DFT results

With collision theory for hard spheres 5 Å across, we obtain for the gas-phase insertion Mo((CH3)3CN)2Cl2 + SiCl2 → Mo((CH3)3CN)2(SiCl3)Cl (remark: not checked against measurements; no saddle was found, and the real rate may be far lower; may be far slower at low pressure) an upper limit to log₁₀ k at 100 °C (high-pressure limit, k in cm³ molecule⁻¹ s⁻¹) of -9.6, an upper limit to log₁₀ k at 200 °C (high-pressure limit, k in cm³ molecule⁻¹ s⁻¹) of -9.5, an upper limit to log₁₀ k at 300 °C (high-pressure limit, k in cm³ molecule⁻¹ s⁻¹) of -9.5 and an upper limit to log₁₀ k at 400 °C (high-pressure limit, k in cm³ molecule⁻¹ s⁻¹) of -9.5.
Calculations on an ordered monolayer of the sulfonic acid C6H6O3S (R-SO3H → RSO3* + ½ H2, R = phenyl) on bare Ni(111) (3.21 molecules per nm², 1 per cell) with rev-vdW-DF2 (remark: this kind of calculation missed its lab check) yield a monolayer thickness d between the uppermost atoms of the uncoated substrate and of the molecules, neglecting H of 5.8 angstrom.
With LAK on r2SCAN geometries, we obtain for an O atom (bonded to 3 Ga at 1.87 to 1.89 Å) in Ga-Zn-O in the amorphous phase (Ga:Zn at. ratio 5:1) (defect-free, quenched sample 7) (remark: such values missed their lab check; a learned potential made the glass) a C_Q(¹⁷O) of 5.49 MHz.
Calculations on atomic Cl adsorbed on Al/Cu-terminated η2-CuAl(001) (axes b < c < a) with rev-vdW-DF2 yield a nearest surface Al distance from adsorbate Cl of 2.17 angstrom.
Calculations on vacancy-mediated arsenic diffusion on the phosphorus sublattice in zinc-blende GaP in No. 216 (path: the lowest for long-range travel, charge -1) with r²SCAN (remark: a rival form or path lies close; not checked against measurements) yield a diffusion barrier at -1.5% volume change under isotropic (hydrostatic) strain of 2.641 eV, a diffusion barrier at +1.5% volume change under isotropic (hydrostatic) strain of 2.512 eV, an Em under [110] uniaxial stress at -1% strain (most favourable orientation) of 2.563 eV and an Em under [110] uniaxial stress at +1% strain (most favourable orientation) of 2.509 eV.
With r²SCAN, we obtain for a defect pair of nitrogen on the oxygen site and nitrogen on the oxygen site (N_O–N_O) in Si2N2O in No. 36 (charge +2) a Bader charge of one N atom 3.2 Å from the defect center of -2.29 e, a Bader charge of one N atom 3.3 Å from the defect center of -2.29 e, an average partial charge from Bader analysis of 2 nitrogen atoms 3.6 Å away from the defect center of -2.28 e, a Bader charge of one O atom 3.9 Å from the defect center of -1.63 e and an average partial charge from Bader analysis of 2 nitrogen atoms 4.0 Å away from the defect center of -2.29 e.
Calculations on the band of the antisymmetric C-H stretch of CH3 bonded to N (mixed with the antisymmetric C-H stretch of CH3 bonded to C; the higher in wavenumber of 2 such; 2 modes per cell) at the reacting site after the step N-H* + Mo(NtBu)2(NMe2)2 → N-Mo(NtBu)2(NMe2)* + HNMe2 on β-Si3N4(0001) with 6.0 NH2/nm² and 6.0 NH/nm² (1.5 nm² cell) with PBEsol (remark: not checked against measurements; the product may have lower forms; rough, from few k-points) yield an in-plane IR intensity per cell (x + y) of 25 km/mol.
Calculations on gaseous SeCl(NMe2) (name: chloro(dimethylamido)selenium) with PBE0-D3(BJ)//ωB97X-D3(BJ) (remark: not checked against measurements; the ion is at best metastable) yield an adiabatic ionization potential of 8.01 eV.
With r2SCAN+rVV10, we obtain for a loss peak (mostly the antisymmetric C-H stretch of CH3 bonded to Si) in the infrared difference spectrum (after less before, reacting groups only, field normal to the surface, 20 cm-1 line width) of the step O-SiMe3* + Al2Me6 → O-Al2Me5* + SiMe4 (earlier: SiMe3(NMe2) binds at O-H and loses NMe2 as HNMe2) on α-cristobalite SiO2(101) with 4.9 single silanols per nm² (1.6 nm² cell) (remark: such values missed their lab check in r2SCAN+rVV10; the product may have lower forms) a harmonic wavenumber of 3102 1/cm.
Calculations on a native oxygen interstitial (O_i) in monoclinic ZrO2 in No. 14 (net spin 0 μB at charge +2 and 1 μB at charge +1) with DD-r2SCAN (remark: a lower electronic state was found; one charge is never the lowest (negative U); such values missed their lab check) yield a vertical photoluminescence energy for electron capture at charge +2 of 0.77 eV.
Calculations on randomly distributed substitutional Mg on Ti sites in TiSi2 in No. 70 (6.2 per 100 lattice sites, or 19% of the Ti sites, atoms at rest, averaged over directions) with PBEsol + Kubo-Greenwood yield a residual electrical resistivity of 105 uOhm cm and a residual resistivity per unit defect concentration of 17 μΩ cm per % of sites.
Calculations on an unsupported (0001) film with a thickness of 1.96 nm, made of Ta2N in No. 164 (12 atomic layers, both faces Ta-terminated and cut 1.26 Å above the next N layer, 300 K, current along [11-20]) with RPBE on rescaled r2SCAN geometries (remark: not checked against measurements) yield a Sharvin conductance per unit width with EF shifted by -0.2 eV of 15.0 G₀/nm, a Sharvin conductance per unit width with EF shifted by -0.1 eV of 14.7 G₀/nm, a Sharvin conductance per unit width with EF shifted by +0.1 eV of 15.1 G₀/nm and a Sharvin conductance per unit width with EF shifted by +0.2 eV of 15.2 G₀/nm.
Calculations on an ordered monolayer of the carboxylic acid C13H10O2 (R-COOH → RCOO* + H*, R = biphenyl-4-yl, H* on a surface anion) on bare monoclinic HfO2(001) substrate (3.79 molecules per nm², 2 per cell) with BEEF-vdW on rev-vdW-DF2 geometries (remark: not checked against measurements; the surface may rebuild to a lower form; includes a rearrangement of the surface) yield a monolayer formation energy per molecule from the uncoated substrate and the vapor (negative values favorable) of -2.29 eV.
With RPBE//r2SCAN+rVV10, we obtain for the reaction Si2H6(g) + H* → Si2H5* + H2(g) (exchange with a surface group; the molecule's Si atom gives one of its own H atoms to the leaving group, and takes the surface's) at a surface Ge atom on H-covered Ge(001)-2×1 (2.56 nm² cell) (remark: not checked against measurements) an Ea from the adsorbed state of 1.93 eV, a saddle-point energy relative to the separated reactants of 2.29 eV, a reverse activation barrier measured from the adsorbed final state of 2.20 eV and an overall activation energy, largest rise from any state to a later one, with desorption included of 2.29 eV.
Calculations on CoCp2 adsorbed on bare W(110) (coverage 0.88 per nm², intact) with r2SCAN+rVV10 (remark: partly dissociated, with a bond stretched by over 18%) yield a net QTAIM charge of the adsorbate of -2.31 e and an adsorbate magnetic moment, Hirshfeld spin analysis, magnitude of 1.07 μB.
With LAK on r2SCAN geometries, we obtain for an O atom (bonded to 2 In and 1 Ga; 1.59 Å from the defect) at interstitial H (charge -1; as a hydroxyl; nearest metals Ga at 2.4 Å, Zn at 2.5 Å, In at 2.6 Å, In at 2.8 Å and In at 2.9 Å) in amorphous In-Ga-Zn oxide (In:Ga:Zn = 3:1:1) (remark: such values missed their lab check; a learned potential made the glass; it may ionize in a larger cell; metals trap two of the electrons, and in HSE06 such forms are almost never as stable as charge +1; includes a lasting rearrangement of the glass) a C_Q(¹⁷O) of 2.53 MHz.
Calculations on the aqueous conversion of [Ce(C6H6O7)(H2O)6]⁺ (capped square antiprismatic, doublet, ligand bound by 1 alcohol OH and 2 carboxyl O, protonated at carboxyl O and coordinated alcohol O) to [Ce(C6H6O7)(H2O)5]⁺ (dodecahedral, doublet, ligand bound by 1 alcohol OH and 2 carboxyl O, protonated at carboxyl O and coordinated alcohol O) (balanced by liquid water; ligand, in any protonation state: citrate) with LC-ωPBE-D3(BJ)/SMD//B3LYP-D4 with no outer waters (remark: not checked against measurements) yield a standard free energy change ΔG° at 25 °C of -6.8 kJ/mol.
With HSE06-D3(BJ)//r2SCAN+rVV10, we obtain for the reaction NH3(g) → NH2* + H* (dissociative adsorption; NH2 goes to the Ga atom and H to the As atom) at two bonded surface atoms (bare Ga and bare As) on clean GaAs (110) facet (1.35 nm² cell) (remark: not checked against measurements) an E_ads before reaction (negative = bound) of -1.35 eV and an E(product) − E(separated reactants) of -0.19 eV.
Calculations on Bi-doped ZnO (P63mc, 1.39% of Zn sites substituted, 5.9×10²⁰ cm⁻³) (periodic array of neutral dopants, at the undoped r2SCAN lattice, no spin-orbit coupling) with TASK on r2SCAN geometries (remark: the same calculation in HSE06 missed its lab check) yield a Fermi level position above the VBM of 2.886 eV, an energy upshift ΔE of the fundamental absorption edge of 0.912 eV, an optical effective mass of electrons m*_opt of 0.424 m₀ and an intraband plasma frequency of 1.38 eV.
Calculations on a C atom (bonded to 3 H and C) of intact adsorbed EtSH on (2×2) adatom and rest-atom reconstruction of bare Si(111) (coverage 0.65 per nm²) with HSE06 ΔSCF on r2SCAN+rVV10 geometries (remark: its lab check passed, but had no case like this; the real surface's full reconstruction is left out; at best metastable, as a reacted form is lower) yield a C 1s BE (vs. E_vac of the adsorbate-free surface, one-point calibration to experiment) of 290.49 eV.
Calculations on a Zn atom (bonded to 4 O; 2.56 Å from the defect) at an O vacancy (charge +2; the missing O was bonded to 1 Ga and 2 Zn; nearest metals Zn at 2.3 Å, Zn at 2.6 Å, Ga at 2.9 Å, Zn at 3.1 Å and Zn at 3.1 Å) in Ga-Zn-O in the amorphous phase (Ga:Zn at. ratio 1:2) with r²SCAN (remark: such values missed their lab check; a learned potential made the glass) yield a ⁶⁷Zn quadrupolar coupling constant C_Q of 17.4 MHz and an electric field gradient asymmetry parameter of 0.61.
Calculations on wurtzite-type ZnO substituted with sodium on 8.33% of the cation sites and compensating oxygen vacancies on 4.17% of the oxygen sites (stress-free, one quasi-random Zn44Na4O46 cell) with PBEsol (remark: not checked against measurements; the gap is narrow, which makes responses unsure) yield a kt^2 of 7.3 %.
Calculations on a defect pair of magnesium substituting for aluminum and magnesium substituting for aluminum (Mg_Al–Mg_Al) in w-AlN (charge 0, spin 1, about Cs symmetry, nucleus: Al with 4 N at 1.86 to 1.90 Å, 1.87 Å from the atom with the most spin, mean of 2 alike) with HSE06 (remark: the isotropic part lacks core polarization) yield a smallest-magnitude principal value of the ²⁷Al hyperfine tensor of -12.6 MHz, a ²⁷Al principal hyperfine constant Aii (middle in magnitude) of -13.8 MHz and a ²⁷Al principal hyperfine constant Aii (largest in magnitude) of -14.0 MHz.
With PBE0-D3(BJ)/SMD//B3LYP-D4, we obtain for the wet-etch step in which HF in water breaks the Si-Ge bond of the SiGe cluster model SiH2(GeH3)-GeH3 (1 further explicit water, etchant at 1 mol/L, associative path) (remark: this method missed its lab check; ωB97M-V's barriers for Ge and SiGe are far above those from measured etch rates) a Gibbs energy of activation at 25 °C taken as the largest increase from the reactants or any preceding minimum of 139.1 kJ/mol and a base-10 logarithm of the per-bond Eyring rate in s⁻¹ at 25 °C and an etchant concentration of 1 mol L⁻¹ of -11.6.
With r2SCAN+rVV10, we obtain for an unsupported (111) nanosheet comprising 5 cationic layers of orthorhombic Pbcn-Hf0.5Zr0.5O2 (indexed on a 4.9 × 5.7 × 5.2 Å cell, Hf and Zr in alternate planes, with 2 × (O replaced by NH) on each face per 48 Å² cell) (remark: not checked against measurements; it may have no barrier to the lower form; sensitive to the arrangement of H; only metastable) an effective coordination number in cation layer 1, counted from the surface with the higher vacuum level of 4.8, an effective coordination number in cation layer 2, counted from the surface with the higher vacuum level of 5.8, an effective coordination number in cation layer 3, counted from the surface with the higher vacuum level of 5.8, an effective coordination number in cation layer 4, counted from the surface with the higher vacuum level of 5.9 and an effective coordination number in cation layer 5, counted from the surface with the higher vacuum level of 4.8.
Calculations on an O atom (bonded to 1 In and 3 Zn at 2.00 to 2.26 Å) in In-Zn-O in the amorphous phase (In:Zn at. ratio 1:5) (defect-free, quenched sample 6) with r2SCAN with semicore states (remark: such values missed their lab check; a learned potential made the glass) yield a C_Q(¹⁷O) of 4.09 MHz.
Calculations on a C atom (bonded to 1 C at 1.52 Å and 3 Si at 1.96 to 2.01 Å; 1.6 Å from the defect's centre; 1.3 Å into the 4H-SiC from the interface at the Si face (0001) of 4H-SiC) at a regular C-C bond with added F (charge +1; 0.2 Å into the 4H-SiC from the interface at the Si face (0001) of 4H-SiC) in a stack of SiO2 on the polar planes of SiC (4H polytype, model 4) with PBEsol ΔSCF on HSE06 geometries (remark: atoms' shifts narrowly missed their lab check; one small model of the interface; the passivant doesn't stay bonded at the defect; a bond of the stack has broken; the named bond stays whole, and another breaks) yield an EB(C 1s) − ⟨EB⟩(C 1s inside defect-free 4H-SiC) of 1.56 eV, a ΔE_init(C 1s) relative to the mean binding energy inside defect-free 4H-SiC of 1.60 eV and a final-state (FS) part of the carbon 1s photoemission line shift from the interior average of the 4H-SiC in the absence of the defect of -0.04 eV.
Calculations on an ordered monolayer of the thiol C8H18S (R-SH → RS* + ½ H2, R = octyl) on pristine TiC(100) (4.29 molecules per nm², 2 per cell) with BEEF-vdW on rev-vdW-DF2 geometries (remark: not checked against measurements) yield a monolayer formation energy per molecule from the uncoated substrate and the vapor (negative values favorable) of -0.73 eV and a substrate workfunction (WF) before SAM deposition of 4.65 eV.
With r²SCAN, we obtain for TiO2 in No. 141 (anatase structure, in shear on (010) along [100], other stresses relaxed) (remark: past the first instability in r2SCAN) a shear stress (true) at 17.5% applied shear strain of 11.5 GPa, a shear stress (true) at 21% applied shear strain of 13.7 GPa, a shear stress (true) at 24.5% applied shear strain of 15.7 GPa, a shear stress (true) at 28% applied shear strain of 17.6 GPa, a shear stress (true) at 31.5% applied shear strain of 19.1 GPa and a shear stress (true) at 35% applied shear strain of 20.3 GPa.
Calculations on cleavage along the (10-10) plane of InP in No. 186 (wurtzite structure, cut between atomic planes 2.41 Å apart, with In and P outermost on both sides) with r²SCAN yield an energy per unit area to pull the two half-crystals rigidly apart by 0.15 Å of 0.063 J m-2, an energy per unit area to pull the two half-crystals rigidly apart by 0.3 Å of 0.212 J m-2, an energy per unit area to pull the two half-crystals rigidly apart by 0.45 Å of 0.404 J m-2, an energy per unit area to pull the two half-crystals rigidly apart by 0.6 Å of 0.610 J m-2, an energy per unit area to pull the two half-crystals rigidly apart by 0.8 Å of 0.878 J m-2 and an energy per unit area to pull the two half-crystals rigidly apart by 1.05 Å of 1.175 J m-2.
Calculations on the reaction Ru(CH3C(O)CHC(CH2)O)(acac)2* → Ru(acac)2* + CH3C(O)CHC(CH2)O* on Al/Ru-terminated RuAl(110) (acac: acetylacetonate) with r2SCAN+rVV10//rev-vdW-DF2 (remark: this method puts whole depositions too far uphill; the slab's lower magnetic state isn't used) yield a reaction energy E_rxn, non-interacting separate adsorbates of -0.86 eV.
With r²SCAN, we obtain for chlorine-doped anatase TiO2 (I41/amd), 1.56% O-site substitution, 9.1×10²⁰ cm⁻³ (periodic array of neutral dopants, at the undoped r2SCAN lattice, site symmetry m, no spin-orbit coupling) (remark: not checked against measurements; another form is close in energy, and other methods may prefer it) a number of conduction electrons per impurity atom of 1.